[rev-vdW-DF2//r²SCAN+rVV10] TiN (100), bare, reaction [C7H8N]* + Ru(tmm)(CO)3 → [C7H8N]Ru(tmm)(CO)2* + CO (Ru(tmm)(CO)3 = tricarbonyl(trimethylenemethane)ruthenium) at a full inhibitor layer of p-toluidine (bound by toluidine → C7H8N* + ½ H2; 5.6 per nm²), less one molecule per cell,, 1.78 nm² periodic slab model (remark: not checked against measurements; from a constrained structure, not a true saddle): energy of the transition state with respect to the separated reactants = 8.92 eV
[transition-state theory on rev-vdW-DF2//r²SCAN+rVV10] clean Ru(0001) surface, tricarbonyl(trimethylenemethane)ruthenium adsorbed on a full inhibitor layer of 1,2-ethanedithiol (bound by ethanedithiol → C2H5S2* + ½ H2; 3.2 per nm²), less one molecule per cell,, 1.57 nm² supercell, gas pressure 10 Pa (remark: not checked against measurements; the inhibitors move aside, over an unknown barrier; with estimated vibrations): common logarithm of the fraction of sites occupied by the intact molecule at equilibrium at 250 °C, disregarding reactions = 0.0
[rev-vdW-DF2//r²SCAN+rVV10] amorphous SiO2 film surface with an areal OH density of 4.1/nm², reaction O-H* + MoCl5 → O-MoCl4* + HCl at a full inhibitor layer of octylphosphonic acid (bound by OctPO3H2 + OH* → PC8H18O3* + H2O; 4.1 per nm²), less one molecule per cell,, 1.45 nm² periodic slab model (remark: not checked against measurements; an unconfirmed saddle; one patch of a glass that a learned potential made; the reference layer relaxed to a lower form; the slab has a lower form): energy of the transition state with respect to the separated reactants = 0.61 eV, barrier height measured from the adsorbed state = 1.36 eV, E_TS(inhibited) − E_TS(uninhibited), each at its best site = 0.92 eV
[transition-state theory on rev-vdW-DF2//r²SCAN+rVV10] amorphous Ta2O5 film surface with an areal OH density of 4.7/nm², reaction C2H5O* + H2O → EtOH + OH* at a full inhibitor layer of ethanol (bound by EtOH + OH* → C2H5O* + H2O; 4.7 per nm²), 1.27 nm² supercell, gas pressure 10 Pa (remark: r2SCAN+rVV10 missed its lab check on layers' densities and losses; one patch of a glass that a learned potential made; the loss may only thin the layer; the slab has a lower form): base-10 logarithm of the per-site net rate in s⁻¹ at 150 °C, assuming no competing reactions = 0.5, base-10 logarithm of the per-site net rate in s⁻¹ at 250 °C, assuming no competing reactions = 0.5, base-10 logarithm of the per-site net rate in s⁻¹ at 350 °C, assuming no competing reactions = 0.6, base-10 logarithm of the per-site net rate in s⁻¹ at 450 °C, assuming no competing reactions = 0.6